Simulation summary

v2-sregTM run on La2InGa in P4/mmm finished: mean density of states in a window of roughly ±0.2 eV centred on EF = 0.553 states/eV per atom, Fermi-surface average of vF = 3.446 10⁵ m/s
WC run on In3Sc2La in P4/mmm, tetragonal finished: mean density of states in a window of roughly ±0.2 eV centred on EF = 0.638 states/eV per atom
PBEsol+SOC run on Ni3Pt in R-3m, rhombohedral finished: mean density of states in a window of roughly ±0.2 eV centred on EF = 1.672 states/eV per atom, largest local spin magnetic moment μ_spin = 0.700 μ_B, highest atom-resolved orbital moment mL in absolute value = 0.065 μ_B
DFT-r2SCAN run on RhIrMo2 in Pmm2, orthorhombic finished: mean density of states in a window of roughly ±0.2 eV centred on EF = 0.700 states/eV per atom, Fermi-surface average of vF = 5.410 10⁵ m/s, direction-averaged Drude plasma frequency = 6.827 eV, direction-averaged resistivity scaling figure of merit (ρ0λ) = 6.777 10⁻¹⁶ Ω m²
DFT-HSE06 run on CuCd2Pt3 in P-3m1, trigonal finished: mean density of states in a window of roughly ±0.2 eV centred on EF = 0.413 states/eV per atom
mBEEF run on Al3Pt in Pm-3m, cubic finished: mean density of states in a window of roughly ±0.2 eV centred on EF = 0.425 states/eV per atom, Fermi-surface average of vF = 6.930 10⁵ m/s
AM05 run on Pt4VMnNb2 in Cmmm, orthorhombic finished: mean density of states in a window of roughly ±0.2 eV centred on EF = 0.744 states/eV per atom, degree of spin polarisation around EF = 7.40 %, largest local spin magnetic moment μ_spin = 2.904 μ_B
optB86b-vdW run on ZnIrSr2 in R3m, rhombohedral finished: mean density of states in a window of roughly ±0.2 eV centred on EF = 0.741 states/eV per atom
r2SCAN+rVV10 run on InScSb2Te6 in R3m, rhombohedral finished: mean density of states in a window of roughly ±0.2 eV centred on EF = 0.171 states/eV per atom
DFT-PBEsol run on ZnPt5 in P4/mmm, tetragonal finished: mean density of states in a window of roughly ±0.2 eV centred on EF = 1.249 states/eV per atom, GH = 68.28 GPa, VRH-averaged elastic modulus E = 188.2 GPa, elastic stiffness c11 = 403.4 GPa, elastic stiffness c12 = 160.2 GPa, elastic stiffness c13 = 218.3 GPa
vdW-DF2 run on TaBTe in R-3m, rhombohedral finished: mean density of states in a window of roughly ±0.2 eV centred on EF = 0.170 states/eV per atom
mBEEF run on FeIr2Rh in I-4m2 finished: mean density of states in a window of roughly ±0.2 eV centred on EF = 0.714 states/eV per atom, Fermi-surface average of vF = 4.022 10⁵ m/s, degree of spin polarisation around EF = 12.87 %, largest local spin magnetic moment μ_spin = 3.142 μ_B
r2SCAN+rVV10 run on LaZnAl in Ima2 finished: mean density of states in a window of roughly ±0.2 eV centred on EF = 0.372 states/eV per atom
DFT-HSE06 run on NiV2Si2 in Immm, orthorhombic finished: mean density of states in a window of roughly ±0.2 eV centred on EF = 0.265 states/eV per atom
DFT-HSE06 run on BiTiSe2 in P-6m2, hexagonal (remark: doubtful) finished: mean density of states in a window of roughly ±0.2 eV centred on EF = 0.175 states/eV per atom
DFT-r2SCAN run on C54 titanium digermanide in Fddd, orthorhombic, +1% equibiaxial strain in (001) finished: mean density of states in a window of roughly ±0.2 eV centred on EF = 0.334 states/eV per atom, E(ε) − E(0) = 2.189 meV per atom, average in-plane stress (tensile positive) = 2.255 GPa
DFT-PBEsol run on ScZrY2P2 in Immm, orthorhombic, -0.8% equibiaxial strain in (001) finished: mean density of states in a window of roughly ±0.2 eV centred on EF = 1.041 states/eV per atom, E(ε) − E(0) = 1.568 meV per atom, average in-plane stress (tensile positive) = -1.638 GPa
PBEsol+SOC run on Ag3Ir in Cmmm, orthorhombic, using the IrRh3 cell parameters finished: mean density of states in a window of roughly ±0.2 eV centred on EF = 0.552 states/eV per atom, Fermi-surface average of vF = 4.562 10⁵ m/s
DFT-r2SCAN run on Hf6PtAl2 in P-62m, at 6 GPa finished: mean density of states in a window of roughly ±0.2 eV centred on EF = 0.716 states/eV per atom
DFT-HSE06 run on Mg3Ca in Fm-3m, cubic finished: mean density of states in a window of roughly ±0.2 eV centred on EF = 0.449 states/eV per atom, Fermi-surface average of vF = 7.965 10⁵ m/s
vdW-DF3-opt1 run on Ni3CoLa4Ca2 in Cm, monoclinic, -2% equibiaxial strain in (001) finished: mean density of states in a window of roughly ±0.2 eV centred on EF = 0.890 states/eV per atom
PBEsol+SOC run on Sc3Pd2Mg in P4/mmm finished: mean density of states in a window of roughly ±0.2 eV centred on EF = 0.762 states/eV per atom
DFT-PBEsol run on nisbite (nickel diantimonide) finished: mean density of states in a window of roughly ±0.2 eV centred on EF = 0.423 states/eV per atom, direction-averaged Drude plasma frequency = 5.171 eV
DFT-HSE06 run on TlLi3 in Fm-3m, cubic, at 4.5 gigapascals finished: mean density of states in a window of roughly ±0.2 eV centred on EF = 0.306 states/eV per atom, Fermi-surface average of vF = 10.52 10⁵ m/s
GAM run on BiSr2F2 in I4/mmm, tetragonal finished: mean density of states in a window of roughly ±0.2 eV centred on EF = 0.151 states/eV per atom
DFT-PBEsol run on CuLa2Ca in P4mm, tetragonal finished: mean density of states in a window of roughly ±0.2 eV centred on EF = 1.069 states/eV per atom, Fermi-surface average of vF = 2.841 10⁵ m/s, GH = 19.70 GPa, VRH-averaged elastic modulus E = 48.52 GPa, elastic stiffness c11 = 64.97 GPa, elastic stiffness c12 = 11.32 GPa
DFT-r2SCAN run on Sc2HfVO in P4/mmm (remark: not the ground state) finished: mean density of states in a window of roughly ±0.2 eV centred on EF = 0.748 states/eV per atom, degree of spin polarisation around EF = -4.63 %, largest local spin magnetic moment μ_spin = 2.272 μ_B
OFR2 run on Sc2Ru3Ga in Cmmm finished: mean density of states in a window of roughly ±0.2 eV centred on EF = 0.881 states/eV per atom
r2SCAN+SOC run on Ga4PN2Sb in Pm, monoclinic finished: mean density of states in a window of roughly ±0.2 eV centred on EF = 0.122 states/eV per atom
optB88-vdW run on Mo5W2Ta in I4/mmm, tetragonal finished: mean density of states in a window of roughly ±0.2 eV centred on EF = 0.516 states/eV per atom
DFT-r2SCAN run on MoTiW2Si4 in Pm, monoclinic finished: mean density of states in a window of roughly ±0.2 eV centred on EF = 0.469 states/eV per atom
HISS run on Al5W in R32, rhombohedral, +1.2% [1-100] uniaxial strain finished: mean density of states in a window of roughly ±0.2 eV centred on EF = 0.242 states/eV per atom, E(ε) − E(0) = 1.391 meV per atom, stress along the uniaxial loading direction (positive for tension) = 2.296 GPa